Computed values

## GaIn₆P₄As₃ [Cm], Ge substitutional on As (Ge(As)) (next to 4 In), 1 in 9
r2SCAN+SOC results
remark: doubtful: it includes the strain energy of another functional's geometry
energy of substitution: 1.48 eV

## Cr₂Ca₂O₅ [Cm], Mg substitutional on Cr (Mg(Cr)) (4-fold site), 1 in 8
r2SCAN+rVV10 results
remark: not the ground state; doubtful: it includes the strain energy of another functional's geometry
energy of substitution: -2.06 eV

## Y6SbP2Se3 [P-1], As substituting for P, 1 in 6
r²SCAN results
energy of substitution: 0.20 eV

## Al₃RhRu₂ [P4/mmm], Au substitutional on Rh (Au(Rh)), 1 in 4
HSE results
energy of substitution: 1.14 eV

## TiMo2TaS8 [P-6m2], Sb substituting for Mo, 1 in 6
HSE results
remark: doubtful: it includes the strain energy of another functional's geometry
energy of substitution: 5.19 eV

## MnSe [Amm2], As substituting for Se (5-fold site), 1 in 12
TM results
remark: doubtful: it includes the strain energy of another functional's geometry
energy of substitution: 1.27 eV

## Ru₂SrP₂ [I4/mmm], Pd substitutional on Ru (Pd(Ru)), 1 in 10
r2SCAN+rVV10 results
energy of substitution: 0.39 eV

## brownmillerite-type C2A, Zr substitutional on Ca (Zr(Ca)), 1 in 8
GGA-PBEsol results
energy of substitution: 3.43 eV

## Al₂IrO₆ [P4₂/mnm], Hg substitutional on Al (Hg(Al)), 1 in 8
PET-OMat-S (machine-learned potential) results
energy of substitution: 8.90 eV

## paraguanajuatite (dibismuth triselenide), Cl substitutional on Se (Cl(Se)) (6-fold site), 1 in 21
rVV10 results
energy of substitution: -0.61 eV

## ScYN₂ [P2/m], P substitutional on N (P(N)) (site 2 of 4), 1 in 12
optB88-vdW results
remark: doubtful: it includes the strain energy of another functional's geometry
energy of substitution: 2.58 eV

## Cd₃BeS₄ [P4̄3m], Bi substitutional on S (Bi(S)), 1 in 16
r2SCAN+D3(BJ)-ATM results
remark: doubtful: it includes the strain energy of another functional's geometry
energy of substitution: 3.72 eV

## Cu2HgSiS2Te2 [C2], Pb substituting for Cu, 1 in 8
HSE results
remark: doubtful
energy of substitution: 1.45 eV

## W2SSeTe2 [P3m1], As substituting for S, 1 in 4
MACE-MPA-0+D3(BJ) (machine-learned potential) results
energy of substitution: 1.41 eV

## Cu₂Ti [P6/mmm], Nb substitutional on Ti (Nb(Ti)), 1 in 9
vdW-DF3-opt1 results
energy of substitution: 0.23 eV

## PtS [P42/mmc], V substituting for Pt, 1 in 16
HSE results
remark: doubtful: it includes the strain energy of another functional's geometry
energy of substitution: -0.91 eV

## Fe₂MoV₅ [I4/mmm], Cr substitutional on Mo (Cr(Mo)), 1 in 4
r2SCAN+rVV10 results
energy of substitution: 0.00 eV

## AgPt₅Si [P4/mmm], Al substitutional on Si (Al(Si)), 1 in 4
r2SCAN+SOC results
energy of substitution: 0.25 eV

## GaPd₈Te₂ [P1̄], Mn substitutional on Pd (Mn(Pd)) (next to 8 Pd and 3 Te), 1 in 24
PET-OMat-S (machine-learned potential) results
energy of substitution: 0.28 eV

## Al₃In₄P₃As₄ [Cm], Hg substitutional on Al (Hg(Al)) (site 2 of 3), 1 in 9
r2SCAN+D3(BJ)-ATM results
remark: doubtful: it includes the strain energy of another functional's geometry
energy of substitution: 2.09 eV

## Ti₂GeO₆ [P4₂/mnm], Sb substitutional on Ti (Sb(Ti)), 1 in 8
PET-OMat-S (machine-learned potential) results
energy of substitution: 4.98 eV

## SnPd₆Mg₅ [P2/m], Au substitutional on Pd (Au(Pd)) (next to 7 Mg, 6 Pd and 1 Sn), 1 in 12
WC results
remark: doubtful: it includes the strain energy of another functional's geometry
energy of substitution: 0.26 eV

## WO2 [Fm-3m], In substituting for W, 1 in 8
GGA-PBEsol results
energy of substitution: -1.79 eV

## NbBaP₂O₈ [C2/m], S substitutional on O (S(O)) (site 2 of 3), 1 in 24
MACE-MPA-0 (machine-learned potential) results
energy of substitution: 2.84 eV